Calculated properties

We ran HSE06 on r2SCAN geometries on an O atom (bonded to 3 Ga; 2.37 Å from the defect) at an O vacancy (charge 0; the missing O was bonded to 3 Ga; nearest metals Ga at 1.4 Å, Ga at 1.6 Å, Ga at 2.3 Å, In at 3.2 Å and In at 3.7 Å) in non-crystalline In-Ga oxide of metal composition In:Ga = 1:2 (remark: such values missed their lab check; a learned potential made the glass; includes a lasting rearrangement of the glass) and found that its electric quadrupole coupling constant C_Q of the O-17 nucleus is 5.62 MHz.

When N_Se-substituted γ-InSe (R3m) at an N fraction of 2% on the Se site, 3.4×10²⁰ cm⁻³ (bulk layered crystal, periodic array of neutral dopants, site beside 3 In (in its layer's lower half, along z), at the undoped r2SCAN+rVV10 lattice, site symmetry 3m) is calculated with r2SCAN+rVV10 (remark: not checked against measurements; another form is close in energy, and other methods may prefer it), the lattice strain perpendicular to the c axis upon cell relaxation is -0.231 %, the fractional lattice constant change divided by dopant number density is -7.33 Å³ and the theoretical band gap change due to dopant-induced lattice strain alone is 0.020 eV.

When SiHCl3 + In(CH3)3 → SiHCl2CH3 + In(CH3)2Cl (gas-phase ligand exchange) is calculated with transition-state theory with Eckart tunneling on PBE0-D3(BJ)//ωB97X-D3(BJ) (remark: not checked against measurements), the log₁₀[k∞(100 °C)/(cm³ molec⁻¹ s⁻¹)] is -26.2, the log₁₀[k∞(200 °C)/(cm³ molec⁻¹ s⁻¹)] is -24.0, the log₁₀[k∞(300 °C)/(cm³ molec⁻¹ s⁻¹)] is -22.5 and the log₁₀[k∞(400 °C)/(cm³ molec⁻¹ s⁻¹)] is -21.5.

We ran PBEsol on Ni substituting for Rh at the Σ5 (310)[001] symmetric tilt grain boundary in RhAl with the CsCl structure (solute coverage of one atom per 0.84 nm²) (remark: not checked against measurements) and found that its change in Griffith work of interfacial separation per solute atom (Rice-Wang, negative if embrittling), solute at the energetically preferred site on either fracture surface is 0.11 eV.

We ran LDA on polar orthorhombic (Pca21) ZrO2 with La on 6.25% of the cation sites and Cl on 3.12% of the anion sites (fully relaxed, one Zr30La2O62Cl2 SQS, uniform shift-across (SA) switching path through Pbcm, O passing through the cation planes) (remark: the same calculation in r2SCAN+rVV10 missed its lab check; real films switch at far lower fields) and found that its intrinsic switching field from the maximum slope of the energy path, forward is 14.0 MV/cm and its Ec,int from the path's maximum slope, backward direction is 12.1 MV/cm.

We ran PW6B95-D3(BJ)//ωB97X-D3(BJ) on TaHCl4 + SiH4 → TaH2Cl3 + SiH3Cl (gas-phase ligand exchange) (remark: not checked against measurements) and found that its 298 K reaction enthalpy is 61.3 kJ/mol.

When outward fluorine transport at the (111)-oriented molybdenum surface (F overlayer of areal density 9.7 nm⁻² (5 atoms per cell), most weakly held atom rising from its optimal site 2.15 to 4.3 Å beneath the surface to its optimal site no more than 2.15 Å beneath it, remainder left adsorbed) is calculated with r2SCAN+rVV10 on rescaled rev-vdW-DF2 geometries (remark: not checked against measurements; metastable, as a structure with another adatom moved lies lower), the energy barrier for the entire pathway, neglecting zero-point vibrational energy is 0.22 eV.

When the band of the symmetric Si-C stretch of CH3 bonded to Si (mixed with the motion of the slab's own bonds; symmetric Si-O stretch of O bonded to two Si; one mode per cell) at the reacting site after the step O-H* + SiMe3(NMe2) → O-SiMe3* + HNMe2 on dehydrated a-SiO2 with 1.4 free OH groups per nm² and strained, exposed Si atoms (in-plane cell area of 1.5 nm²) is calculated with r2SCAN+rVV10 (remark: one small patch, and a learned potential made the glass; the product may have lower forms), the mean length of the bonds involved in the stretch is 1.859 Å and the longitudinal interatomic force constant (Cartesian IFC) of the bond is 15.4 eV/Å².